DFT results

1. CaTiVO5 (Pmn2_1): DFT-r2SCAN V/N 12.6 Å³/atom
2. Gd-124 (Ba2GdCu4O8): DFT-r2SCAN V/N 13.5 Å³/atom